According to DFT-r2SCAN, DyNbO4 [I41/a] has a ΔHf of -3.48 eV per atom.
At the r2SCAN+U level, Li2ZnTiO4 [No. 12] (ISPIN = 1) shows a ΔHf of -2.51 eV per atom.
According to DFT-r2SCAN, NaLi2ErO3 [No. 14] has a ΔHf of -2.62 eV per atom.
At the DFT-r2SCAN level, Th2Pa2O9 [No. 164] shows a ΔHf of -4.00 eV per atom.
At the DFT-r2SCAN level, CsBiInCl6 [F-43m] shows a ΔHf of -1.40 eV per atom.
At the DFT-HSE06 level, Na2AuP [No. 15] shows a ΔHf of -0.52 eV per atom.
At the r2SCAN+rVV10 level, Ga8Te7Se5 [No. 1] shows a ΔHf of -0.50 eV per atom.
At the r2SCAN+rVV10 level, MgZnBe2S4 [I-4] shows a ΔHf of -1.24 eV per atom.
According to r2SCAN+rVV10, Li2Ge2S5 [Imm2] has a ΔHf of -0.80 eV per atom.
According to DFT-r2SCAN, Y2MgAu6 [No. 139] has a ΔHf of -0.75 eV per atom.
According to DFT-HSE06, Ga4As3P [No. 215] has a ΔHf of -0.46 eV per atom.
At the r2SCAN+rVV10 level, Ag3O [No. 162] shows a ΔHf of -0.14 eV per atom.
At the DFT-r2SCAN level, CsBi3Ge2As6O24 [No. 147] shows a ΔHf of -1.50 eV per atom.
At the DFT-r2SCAN level, Ti3Mo3Ga2 [No. 155] shows a ΔHf of -0.31 eV per atom.
According to DFT-r2SCAN, MgPtGe [F-43m] has a ΔHf of -0.61 eV per atom.
According to DFT-HSE06, Cs2GeTe3 [No. 2] has a ΔHf of -0.78 eV per atom.